Task: estimate the r²SCAN+DMFT at 600 K with a fixed double counting result for Fe3Rh4Ge [P4/mmm, No. 123].
Answer: minimum of the magnetic-ion character at the VBM and at the CBM (DMFT, 0 if gapless or if the gap is set by a wide band) 0.00 %